First-principles data

Within SOGGA, Mg2As2O7 (C2/m) (on the lattice of Mg2Ta2O7) is found to have an onset of strong absorption (10 per μm) of 3.908 eV, a reflectance at 589 nm of 10.13 %, a refractive index at 589 nm of 1.934, an extinction coefficient at 589 nm of 0.000, a refractive index at 193 nm of 1.821 and an extinction coefficient at 193 nm of 0.451.
Within DFT (r2SCAN), ordered CaSn0.5Ge0.5O3 (I4/m, No. 87) (at the lattice parameters of Ca2TiGeO6) is found to have an onset of strong absorption (10 per μm) of 5.052 eV, a reflectance at 589 nm of 10.57 %, a refractive index at 589 nm of 1.964, an extinction coefficient at 589 nm of 0.000, a refractive index at 193 nm of 2.282 and an extinction coefficient at 193 nm of 0.252.
Within r2SCAN0, SiH4 (C2/c) (at 8 GPa) is found to have an onset of strong absorption (10 per μm) of 8.045 eV, a reflectance at 589 nm of 8.647 %, a refractive index at 589 nm of 1.833, an extinction coefficient at 589 nm of 0.000, a refractive index at 193 nm of 2.172 and an extinction coefficient at 193 nm of 0.000.
Within mBEEF, ordered Mg0.5Hg0.25Cd0.25Te (P3m1, No. 156) is found to have an onset of strong absorption (10 per μm) of 2.482 eV, a reflectance at 589 nm of 23.39 %, a refractive index at 589 nm of 2.847, an extinction coefficient at 589 nm of 0.253, a refractive index at 193 nm of 1.653 and an extinction coefficient at 193 nm of 2.174.
Within DFT (PBEsol), Mg2C3 (Pnnm, No. 58) (6 GPa) is found to have an onset of strong absorption (10 per μm) of 2.978 eV, a reflectance at 589 nm of 23.98 %, a refractive index at 589 nm of 2.919, an extinction coefficient at 589 nm of 0.000, a refractive index at 193 nm of 1.699 and an extinction coefficient at 193 nm of 0.788.
Within DFT (r2SCAN), 2H delafossite AgAlO2 (+1.2% isotropic strain within the (11-20) plane) is found to have an onset of strong absorption (10 per μm) of 3.361 eV, a reflectance at 589 nm of 17.82 %, a refractive index at 589 nm of 2.461, an extinction coefficient at 589 nm of 0.000, a refractive index at 193 nm of 0.888 and an extinction coefficient at 193 nm of 1.018.
Within vdW-DF2, BaInCuS3 (Cmcm) is found to have an onset of strong absorption (10 per μm) of 1.629 eV, a reflectance at 589 nm of 23.48 %, a refractive index at 589 nm of 2.801, an extinction coefficient at 589 nm of 0.441, a refractive index at 193 nm of 2.082 and an extinction coefficient at 193 nm of 1.987.
Within DSH, Na2TeF6 (P-31m, No. 162) (P-31m-type order, 67% pairs of dissimilar atoms) is found to have an onset of strong absorption (10 per μm) of 8.217 eV, a reflectance at 589 nm of 3.617 %, a refractive index at 589 nm of 1.470, an extinction coefficient at 589 nm of 0.000, a refractive index at 193 nm of 1.642 and an extinction coefficient at 193 nm of 0.000.
As measured, unstrained HfO2 (phase not stated) has a refractive index of 1.95 (infrared). cotunnite HfO2 (Pnma, No. 62) (-1% [010] uniaxial strain) was studied in GW (G0W0 from HSE06), where its onset of strong absorption (10 per μm) equals 6.890 eV, its reflectance at 589 nm equals 14.05 %, its refractive index at 589 nm equals 2.199, its extinction coefficient at 589 nm equals 0.000, its refractive index at 193 nm equals 2.739 and its extinction coefficient at 193 nm equals 0.042.
Within MGGAC, SnTiBr6 (Fm-3m) is found to have an onset of strong absorption (10 per μm) of 2.178 eV, a reflectance at 589 nm of 28.60 %, a refractive index at 589 nm of 3.269, an extinction coefficient at 589 nm of 0.300, a refractive index at 193 nm of 1.030 and an extinction coefficient at 193 nm of 0.486.
Within hybrid DFT (HSE06), ordered Sn0.5Ge0.5Se2 (P-42c, No. 112) is found to have an onset of strong absorption (10 per μm) of 2.762 eV, a reflectance at 589 nm of 24.48 %, a refractive index at 589 nm of 2.950, an extinction coefficient at 589 nm of 0.152, a refractive index at 193 nm of 2.008 and an extinction coefficient at 193 nm of 2.018.
ordered Cd0.5Zn0.5Te (P-4m2, No. 115) (+1% [110] uniaxial strain) was studied in HSEsol, where its onset of strong absorption (10 per μm) equals 2.783 eV, its reflectance at 589 nm equals 25.38 %, its refractive index at 589 nm equals 3.022, its extinction coefficient at 589 nm equals 0.153, its refractive index at 193 nm equals 1.962 and its extinction coefficient at 193 nm equals 2.369.
RbAlSe2O8 (P-3m1, No. 164) (8 GPa) was studied in DFT (r2SCAN), where its onset of strong absorption (10 per μm) equals 5.580 eV, its reflectance at 589 nm equals 7.288 %, its refractive index at 589 nm equals 1.740, its extinction coefficient at 589 nm equals 0.000, its refractive index at 193 nm equals 2.017 and its extinction coefficient at 193 nm equals 0.362.
LiICl2 (P63/mmc, No. 194) (0.5 GPa) was studied in DFT (PBEsol), where its onset of strong absorption (10 per μm) equals 3.164 eV, its reflectance at 589 nm equals 17.37 %, its refractive index at 589 nm equals 2.426, its extinction coefficient at 589 nm equals 0.079, its refractive index at 193 nm equals 1.668 and its extinction coefficient at 193 nm equals 0.184.
Within DFT (r2SCAN), CdZnGeO4 (P2/m, No. 10) is found to have an onset of strong absorption (10 per μm) of 3.499 eV, a reflectance at 589 nm of 14.07 %, a refractive index at 589 nm of 2.201, an extinction coefficient at 589 nm of 0.020, a refractive index at 193 nm of 2.234 and an extinction coefficient at 193 nm of 0.553.
Within PBEsol0, SnPt2S4Se2 (P3m1, No. 156) is found to have an onset of strong absorption (10 per μm) of 2.312 eV, a reflectance at 589 nm of 37.31 %, a refractive index at 589 nm of 4.137, an extinction coefficient at 589 nm of 0.090, a refractive index at 193 nm of 2.333 and an extinction coefficient at 193 nm of 1.627.
ordered Ba0.5Sr0.5TlI3 (R3, No. 146) was studied in SCAN, where its onset of strong absorption (10 per μm) equals 4.064 eV, its reflectance at 589 nm equals 12.56 %, its refractive index at 589 nm equals 2.098, its extinction coefficient at 589 nm equals 0.000, its refractive index at 193 nm equals 1.483 and its extinction coefficient at 193 nm equals 1.349.
Within N12, Bi2O2Se (Immm, No. 71) (at the lattice parameters of Bi2O2S) is found to have an onset of strong absorption (10 per μm) of 1.841 eV, a reflectance at 589 nm of 40.65 %, a refractive index at 589 nm of 4.375, an extinction coefficient at 589 nm of 0.772, a refractive index at 193 nm of 1.129 and an extinction coefficient at 193 nm of 2.070.
Within hybrid DFT (HSE06), ordered Zn0.375Cd0.625Se0.5Te0.5 (Cm, No. 8) is found to have an onset of strong absorption (10 per μm) of 3.070 eV, a reflectance at 589 nm of 21.83 %, a refractive index at 589 nm of 2.748, an extinction coefficient at 589 nm of 0.120, a refractive index at 193 nm of 2.174 and an extinction coefficient at 193 nm of 2.272.
Zn8S5Se2Te (P3m1) was studied in DFT (r2SCAN), where its onset of strong absorption (10 per μm) equals 3.534 eV, its reflectance at 589 nm equals 20.75 %, its refractive index at 589 nm equals 2.673, its extinction coefficient at 589 nm equals 0.028, its refractive index at 193 nm equals 2.398 and its extinction coefficient at 193 nm equals 2.273.
Within hybrid DFT (HSE06), SrAg2SnS3Se (P21, No. 4) is found to have an onset of strong absorption (10 per μm) of 2.835 eV, a reflectance at 589 nm of 21.98 %, a refractive index at 589 nm of 2.765, an extinction coefficient at 589 nm of 0.024, a refractive index at 193 nm of 2.334 and an extinction coefficient at 193 nm of 1.698.
CaSF6 (C2/m, No. 12) was studied in hybrid DFT (HSE06), where its onset of strong absorption (10 per μm) equals 5.464 eV, its reflectance at 589 nm equals 5.778 %, its refractive index at 589 nm equals 1.633, its extinction coefficient at 589 nm equals 0.000, its refractive index at 193 nm equals 0.115 and its extinction coefficient at 193 nm equals 0.990.
Within CAM-B3LYP, CS2 (Cmce) (-2.4% biaxial strain in the (001) plane) is found to have an onset of strong absorption (10 per μm) of 7.135 eV, a reflectance at 589 nm of 8.797 %, a refractive index at 589 nm of 1.843, an extinction coefficient at 589 nm of 0.000, a refractive index at 193 nm of 2.492 and an extinction coefficient at 193 nm of 0.000.
Bi2AlS4I (C2/m, No. 12) (+2% biaxial strain in (001), no Poisson relaxation) was studied in DFT (r2SCAN), where its onset of strong absorption (10 per μm) equals 2.579 eV, its reflectance at 589 nm equals 30.75 %, its refractive index at 589 nm equals 3.488, its extinction coefficient at 589 nm equals 0.081, its refractive index at 193 nm equals 1.406 and its extinction coefficient at 193 nm equals 1.296.
Ba2Y2O5 (C2/m, No. 12) (at the lattice parameters of Ba2Sc2O5) was studied in hybrid DFT (HSE06), where its onset of strong absorption (10 per μm) equals 5.910 eV, its reflectance at 589 nm equals 10.40 %, its refractive index at 589 nm equals 1.952, its extinction coefficient at 589 nm equals 0.000, its refractive index at 193 nm equals 2.528 and its extinction coefficient at 193 nm equals 0.309.
Within DFT (PBEsol), MgGa2GeO6 (R3, No. 146) (at the lattice parameters of MgGa2SnO6) is found to have an onset of strong absorption (10 per μm) of 3.687 eV, a reflectance at 589 nm of 14.11 %, a refractive index at 589 nm of 2.204, an extinction coefficient at 589 nm of 0.000, a refractive index at 193 nm of 2.240 and an extinction coefficient at 193 nm of 0.759.
Ba5Sb2OSe (P4/mmm, No. 123) was studied in hybrid DFT (HSE06), where its onset of strong absorption (10 per μm) equals 2.057 eV, its reflectance at 589 nm equals 27.42 %, its refractive index at 589 nm equals 3.104, its extinction coefficient at 589 nm equals 0.514, its refractive index at 193 nm equals 1.363 and its extinction coefficient at 193 nm equals 1.450.
CaAg2S2 (P-3m1) (at 10 GPa) was studied in GW (G0W0 from HSE06), where its onset of strong absorption (10 per μm) equals 3.934 eV, its reflectance at 589 nm equals 20.62 %, its refractive index at 589 nm equals 2.664, its extinction coefficient at 589 nm equals 0.001, its refractive index at 193 nm equals 2.658 and its extinction coefficient at 193 nm equals 1.666.
Within DFT (r2SCAN), Cs5AuO2Te (P4/mmm, No. 123) (-0.75% [001] uniaxial strain) is found to have an onset of strong absorption (10 per μm) of 2.715 eV, a reflectance at 589 nm of 12.89 %, a refractive index at 589 nm of 2.120, an extinction coefficient at 589 nm of 0.021, a refractive index at 193 nm of 1.462 and an extinction coefficient at 193 nm of 0.928.
As measured, LaAlO3 (R-3c) has a refractive index of 2 (single crystal, at 611 nm). Within DFT (PBEsol), cubic perovskite LaAlO3 is found to have an onset of strong absorption (10 per μm) of 4.670 eV, a reflectance at 589 nm of 15.23 %, a refractive index at 589 nm of 2.280, an extinction coefficient at 589 nm of 0.000, a refractive index at 193 nm of 2.499 and an extinction coefficient at 193 nm of 0.595.
As measured, ZrS2 (P-3m1) has a refractive index of 1.74 (at 589 nm, least principal value). Within r2SCAN+D3(BJ), ZrS2 (P-6m2) is found to have an onset of strong absorption (10 per μm) of 1.417 eV, a reflectance at 589 nm of 29.38 %, a refractive index at 589 nm of 3.026, an extinction coefficient at 589 nm of 0.964, a refractive index at 193 nm of 2.118 and an extinction coefficient at 193 nm of 1.881.
In the lab, unstrained Sb2Te3 (trigonal, R-3m) shows a refractive index of 9. Within M06-SX, Sb2Te3 (I41md, No. 109) (at the lattice parameters of In2Te3) is found to have an onset of strong absorption (10 per μm) of 0.843 eV, a reflectance at 589 nm of 46.08 %, a refractive index at 589 nm of 3.585, an extinction coefficient at 589 nm of 2.361, a refractive index at 193 nm of 0.966 and an extinction coefficient at 193 nm of 1.646.